At the HSE06+D3(BJ) level, an ultrathin sheet of PtSn2S5Se (Cm, no. 8) (2-layer-thick film) shows a theoretical band gap of 2.12 eV.